Calculations on WVO4 (space group P2_1, No. 4) with vdW-DF2 yield a volume of 11.2 Å^3/atom.